First-principles data

We ran DD-PBE0 on HSE06 geometries on Ga on As's site next to N on As's site in zinc-blende GaAs (F-43m) (charge -1, spin 1/2, about C1 symmetry, nucleus: As with 4 Ga at 2.44 to 2.59 Å, 3.81 Å from the atom with the most spin) and found that its CQ(⁷⁵As) is -13.1 MHz and its Voronoi spin population of the atom is 0.042 electrons.